When a pair of substitutional Ta and F atoms on the Cu sublattice of cubic copper (Fm-3m) (108 atoms in the defect-free supercell) is calculated with PBEsol on rescaled r2SCAN geometries (remark: not checked against measurements; the interaction reaches far, so further shells and periodic images may matter; only an order of magnitude, with no vibrational entropy), the log10 of the equilibrium association constant K = [XY]/([X][Y]) in dilute solution at 100 °C (pair and free-solute concentrations per host atom) is 7.8 and the log10 of the equilibrium association constant K = [XY]/([X][Y]) in dilute solution at 400 °C (pair and free-solute concentrations per host atom) is 4.3.